Computed values

## LaOI/PtO2 van der Waals heterostructure
r2SCAN+rVV10 results
interlayer adhesion energy: 13.1 meV Å⁻²
interlayer spacing: 3.19 angstrom
interfacial dipole shift: -0.138 eV

## MoxW1−xSe2 (x = 0.75)/HfS2 van der Waals heterostructure
r2SCAN+rVV10 results
interlayer adhesion energy: 15.6 meV Å⁻²
interlayer spacing: 3.44 angstrom
interfacial dipole shift: -0.0513 eV

## MoTeSe/HfS2 van der Waals heterostructure
r2SCAN+rVV10 results
interlayer adhesion energy: 15.7 meV Å⁻²
interlayer spacing: 3.37 angstrom
interfacial dipole shift: -0.0591 eV

## PtS2/PtSe2 van der Waals heterostructure
r2SCAN+rVV10 results
interlayer adhesion energy: 14.9 meV Å⁻²
interlayer spacing: 3.36 angstrom
interfacial dipole shift: 0.0588 eV

## BiBrTe/In2Se3-tet van der Waals heterostructure
r2SCAN+rVV10 results
interlayer adhesion energy: 11.7 meV Å⁻²
interlayer spacing: 3.60 angstrom
interfacial dipole shift: -0.0233 eV

## PtS2/MoxW1−xS2 (x = 0.5) van der Waals heterostructure
r2SCAN+rVV10 results
interlayer adhesion energy: 16.1 meV Å⁻²
interlayer spacing: 3.40 angstrom
interfacial dipole shift: 0.0124 eV

## WSeTe/WSe2 van der Waals heterostructure
r2SCAN+rVV10 results
interlayer adhesion energy: 17.7 meV Å⁻²
interlayer spacing: 3.75 angstrom
interfacial dipole shift: -0.0611 eV

## YOBr on BiTeI
r2SCAN+rVV10 results
interlayer adhesion energy: 9.92 meV Å⁻²
interlayer spacing: 3.66 angstrom
interfacial dipole shift: -0.0358 eV

## Bi2Te3 on BiOBr
r2SCAN+rVV10 results
interlayer adhesion energy: 11.8 meV Å⁻²
interlayer spacing: 3.59 angstrom
interfacial dipole shift: 0.0548 eV

## ZrSe2/HgI2 van der Waals heterostructure
r2SCAN+rVV10 results
interlayer adhesion energy: 10.0 meV Å⁻²
interlayer spacing: 3.53 angstrom
interfacial dipole shift: 0.0514 eV

## PtTeS on SnSb2Te4
r2SCAN+rVV10 results
remark: unreliable, as it has next to no gap
interlayer adhesion energy: 17.0 meV Å⁻²
interlayer spacing: 3.27 angstrom
interfacial dipole shift: 0.699 eV

## MgI2/In2Se3-tet van der Waals heterostructure
r2SCAN+rVV10 results
interlayer adhesion energy: 10.0 meV Å⁻²
interlayer spacing: 3.65 angstrom
interfacial dipole shift: -0.0647 eV

## WSTe on MoTe2
r2SCAN+rVV10 results
interlayer adhesion energy: 17.6 meV Å⁻²
interlayer spacing: 3.93 angstrom
interfacial dipole shift: -0.0742 eV

## WTe2 on antimonene
r2SCAN+rVV10 results
interlayer adhesion energy: 13.7 meV Å⁻²
interlayer spacing: 3.87 angstrom
interfacial dipole shift: -0.103 eV

## CdI2/WSi2N4 van der Waals heterostructure
r2SCAN+rVV10 results
interlayer adhesion energy: 13.7 meV Å⁻²
interlayer spacing: 3.55 angstrom
interfacial dipole shift: 0.0623 eV

## In2Se3-tet/Sb2Te3 van der Waals heterostructure
r2SCAN+rVV10 results
interlayer adhesion energy: 13.8 meV Å⁻²
interlayer spacing: 3.52 angstrom
interfacial dipole shift: 0.132 eV

## WTeSe on PtTeSe
r2SCAN+rVV10 results
interlayer adhesion energy: 16.3 meV Å⁻²
interlayer spacing: 3.44 angstrom
interfacial dipole shift: -0.128 eV

## ZrSe3 on MoS2
r2SCAN+rVV10 results
interlayer adhesion energy: 17.2 meV Å⁻²
interlayer spacing: 3.46 angstrom
interfacial dipole shift: -0.116 eV

## SnSe2/TiNBr van der Waals heterostructure
r2SCAN+rVV10 results
interlayer adhesion energy: 11.2 meV Å⁻²
interlayer spacing: 3.48 angstrom
interfacial dipole shift: 0.0193 eV

## GaS/PtTeS van der Waals heterostructure
r2SCAN+rVV10 results
interlayer adhesion energy: 13.8 meV Å⁻²
interlayer spacing: 3.35 angstrom
interfacial dipole shift: -0.191 eV

## In2Se3-tet/CdI2 van der Waals heterostructure
r2SCAN+rVV10 results
interlayer adhesion energy: 10.3 meV Å⁻²
interlayer spacing: 3.72 angstrom
interfacial dipole shift: 0.0378 eV

## WSTe/MoSTe van der Waals heterostructure
r2SCAN+rVV10 results
interlayer adhesion energy: 18.1 meV Å⁻²
interlayer spacing: 3.97 angstrom
interfacial dipole shift: -0.0251 eV

## MoTe2/HfS3 van der Waals heterostructure
r2SCAN+rVV10 results
interlayer adhesion energy: 17.5 meV Å⁻²
interlayer spacing: 3.62 angstrom
interfacial dipole shift: -0.00590 eV

## YOI/Cu2WS4 van der Waals heterostructure
r2SCAN+rVV10 results
interlayer adhesion energy: 10.7 meV Å⁻²
interlayer spacing: 3.55 angstrom
interfacial dipole shift: -0.0628 eV